Crystal  Case  Method  Remark  Result
O_i defect in amorphous In-Ga-Zn oxide, cation ratio In:Ga:Zn = 3:1:1  charge -2, as an oxide ion, with O bonded to Ga at 1.92 Å, In at 2.16 Å, In at 2.23 Å  r2SCAN  a learned potential made the glass  highest harmonic wavenumber of the defect with the host atoms frozen 552 cm-1; q$_{Bader}$ of that O -1.30 e
Ta(NH)Cl$_4$* → Ta(NH)Cl$_3$* + Cl* on the N-terminated ε-TaN(10$\bar{1}$1) surface  -  harmonic transition-state theory on optB88-vdW//rev-vdW-DF2  the same calculation in rev-vdW-DF2 missed its lab check on barriers; a bond is so stretched that an adsorbate may be little more than its pieces; the path may not begin at the reactant's pose  200 °C forward rate constant, log10(k/s⁻¹) 11.6; 300 °C forward rate constant, log10(k/s⁻¹) 11.7; 400 °C forward rate constant, log10(k/s⁻¹) 11.8
amorphous Al$_2$O$_3$ surface with F at an areal density of 7.2 atoms/nm²  Co atom (bonded to 7 C) of intact adsorbed CoCp(CO)2, coverage 0.90 per nm²  r²SCAN ΔSCF on r²SCAN+rVV10 geometries  its lab check passed, but had no case like this; one small patch, and a learned potential made the glass; the surface is metastable, as it has a lower form; its calibration, in a metal, may not carry over; a bond of the surface opens; less sure for a transition metal in a compound  BE(Co 2p3/2) relative to E$_{vac}$ of the surface prior to adsorption (single-line experimental calibration) 787.30 eV
pristine Ru(0001)  reaction HfCp(NMe2)3 → C11H22HfN3* + H* (by C-H scission; HfCp(NMe2)3 = (cyclopentadienyl)tris(dimethylamido)hafnium) at a full inhibitor layer of iodoethane (bound by EtI → C2H4* + I* + ½ H2; 2.5 per nm²), 1.57 nm² cell  r²SCAN+rVV10  an unconfirmed saddle  interatomic distance between the reacting carbon and hydrogen atoms at the transition state 2.20 Å; interatomic distance between the reacting hydrogen and ruthenium atoms at the transition state 1.67 Å; interatomic distance between the reacting carbon and ruthenium atoms at the transition state 3.47 Å
monoclinic HfO$_2$  B$_{i}$ defect, charge +2, spin 1/2, about C1 symmetry, nucleus: O with 4 Hf at 2.11 to 2.26 Å, 3.01 Å from the atom with the most spin  PBEsol on HSE06 geometries  this charge is never the stable one  isotropic ¹⁷O HFCC -12.1 MHz; anisotropic ¹⁷O hyperfine coupling constant b (A∥ = a + 2b) -6.87 MHz; ¹⁷O quadrupolar coupling constant C$_Q$ 0.48 MHz; net unpaired spin inside the atomic Voronoi polyhedron 0.057 electrons
the reaction CNH2* → NH2* + C* on Rh(111) precovered with 4.0 C per nm²  1.01 nm² cell  rev-vdW-DF2  this method missed its lab check on clean surfaces' barriers; the layer rearranges into a higher form than its reference, and a lower one may exist  activation barrier relative to the adsorbed reactant 2.00 eV; reverse barrier height, E$_b$,rev, from products at infinite separation on the surface 1.07 eV; E$_{TS}$(covered) − E$_{TS}$(clean), both relative to the gas phase 0.42 eV
dissociative electron capture by gaseous AlFCl2 to give AlCl2 + F⁻  -  PBE0-D3(BJ)//ωB97X-D3(BJ)  not checked against measurements  0 K thermochemical threshold energy 3.10 eV
Ir(111)-(2×2) with 0.25 ML of O in fcc sites  surface Ir atom (bonded to 9 Ir, and to Al of the adsorbate; 1.2 Å below the adsorbate-free surface's top heavy atom) beside reacted AlHMe2 (split into CH3Al (on Ir and O), H (on Ir) and CH3 (on O)), coverage 0.98 per nm²  r²SCAN on r²SCAN+rVV10 geometries  other products may be lower  Bader charge on Ir in the ground state -0.51 e; Bader charge on Ir in the core-hole state, including the charge of the hole -0.62 e
gas-phase reaction WCp2H2 + HF → WCp2HF + H2  -  transition-state theory on r²SCAN-D4//PBE0-D3(BJ)  not checked against measurements; the barrier from the reactants' complex may be much higher  log10 of the reaction frequency per molecule (s⁻¹) in 100 Pa of co-reactant at 200 °C -13.2; log10 of the reaction frequency per molecule (s⁻¹) in 100 Pa of co-reactant at 300 °C -10.3; log10 of the reaction frequency per molecule (s⁻¹) in 100 Pa of co-reactant at 400 °C -8.2
AlN(0001), with NH2 on three in four of the top Al atoms and NH3 on the rest  reaction N-H* + HfCp(NMe2)3 → N-Hf(NMe2)3* + CpH (HfCp(NMe2)3 = (cyclopentadienyl)tris(dimethylamido)hafnium), 1.00 nm² cell  HSE06-D3(BJ)//r²SCAN+rVV10  r2SCAN+rVV10 missed its lab check on barriers; a lower path may exist; the polar slab has an unscreened field  ΔE‡ (from the adsorbed state) 3.40 eV; energy of the transition state with respect to the separated reactants 2.57 eV
the gas-phase dissociation F3NO → NF3 + O  -  r²SCAN-D4//ωB97X-D3(BJ)  not checked against measurements  bond dissociation energy at 0 K 3.34 eV
α-cristobalite SiO$_2$(101) slab bearing 4.9 single silanols (≡Si-OH) per square nanometer of surface  band of the O-H stretch of hydrogen-bonded OH bonded to Si (the lower in wavenumber of 2 such; one mode per cell) at the reacting site after the step O-H* + Mo(NtBu)2(NMe2)2 → O-Mo(NtBu)2(NMe2)* + HNMe2, 1.6 nm² cell  r²SCAN+rVV10  such values missed their lab check in r2SCAN+rVV10; the product may have lower forms; rough for a hydrogen-bonded group  0→1 transition wavenumber (Morse oscillator estimate) 2725 cm-1
Cu substituting for Ru at the coincidence interface of RuAl(110) with N-terminated TiN(111)  one solute atom per 1.64 nm², matched at 13:21 surface cells, rotated by 11.3°, TiN strained by 1.7% and -1.2%  PBEsol  the same calculation in r2SCAN missed its lab check; an idealized interface, with no sites tried inside the TiN  solute-induced change in the work of separation per solute atom in the Rice-Wang model, solute on the TiN side after fracture (negative = embrittling) 0.55 eV
Ge(111) surface covered with adsorbed hydrogen  reaction H* + H* → H2(g) (recombinative desorption) at two neighbouring top atoms (Ge-H and Ge-H), 1.25 nm² cell  transition-state theory on HSE06-D3(BJ)//r²SCAN+rVV10  r2SCAN+rVV10 missed its lab check on barriers  lg(k/s⁻¹) at 300 °C -2.5; lg(k/s⁻¹) at 400 °C -0.2; lg(k/s⁻¹) at 500 °C 1.6
CH$_2$OH* fragmentation step giving CH$_2$* + OH* on a HfN(100) slab with an Hf/N mixed termination  -  harmonic transition-state theory on optB88-vdW//rev-vdW-DF2  the same calculation in rev-vdW-DF2 missed its lab check on barriers; the program warned about an electronic state  200 °C forward rate constant, log10(k/s⁻¹) 9.5; 300 °C forward rate constant, log10(k/s⁻¹) 10.2; 400 °C forward rate constant, log10(k/s⁻¹) 10.7; log10 of the reverse rate constant in s⁻¹ at 300 °C, per site at unit coverages -2.2
He + Ne system (two neutral atoms in free space)  lowest electronic state found, spin-unrestricted  scalar-relativistic r²SCAN  -  ⟨S²⟩ at 0.6 Å 0.00; ⟨S²⟩ at 0.7 Å 0.00; ⟨S²⟩ at 0.8 Å 0.00; ⟨S²⟩ at 0.9 Å 0.00; ⟨S²⟩ at 1 Å 0.00; ⟨S²⟩ at 1.1 Å 0.00